Calculated properties

Formula, Symmetry, System, Functional, Remark, "295 K Hall concentration (unsigned, from the mean Hall coefficient) [×10²² cm⁻³]", 295 K Hall mobility per nm of MFP [cm²/Vs]
lutetium platinum silicide LuPt₂Si, Pnma, "r2SCAN structure, axes c < b < a", r2SCAN + Boltzmann transport with a constant mean free path, this method missed its lab check, 1.72, 1.63